| Formula | Space group | System | Method | Remark | e²qQ/h for ⁶⁹Ga [MHz] | Spin-up minus spin-down electron count in the atom's Voronoi cell [electrons] |
|---|---|---|---|---|---|---|
| monoclinic Ga2O3 | - | Be_{Ga}–H_{i} complex, charge +1, spin 1/2, on the Ga site with 4 O at a mean 1.84 Å, about C1 symmetry, nucleus: Ga with 4 O at 1.82 to 1.87 Å, 3.36 Å from the atom with the most spin | r2SCAN on HSE06 geometries | - | 21.3 | -0.002 |
| wurtzite GaN | - | Sn_{Ga}–V_{N} complex, charge +1, spin 1/2, about C1 symmetry, nucleus: Ga with 3 N at 1.92 to 1.96 Å, with the most spin | r2SCAN on HSE06 geometries | - | 41.6 | 0.176 |
| baddeleyite (ZrO2) | - | C_{O}–Ga_{Zr} complex, charge 0, spin 1/2, on the O site with 3 Zr at a mean 2.09 Å, about C1 symmetry, nucleus: Ga with 3 O at 1.86 to 1.99 Å and 1 C at 1.92 Å, part of the defect, 1.92 Å from the atom with the most spin | DD-PBE0 on HSE06 geometries | this charge is never the stable one | -55.6 | 0.006 |
| MgO | Fm-3m | Ga_{Mg}–V_{O} complex, charge 0, spin 1/2, about C4v symmetry, nucleus: Ga with 5 O at 2.23 to 2.34 Å, part of the defect and with the most spin | PBEsol on HSE06 geometries | - | -15.0 | 0.232 |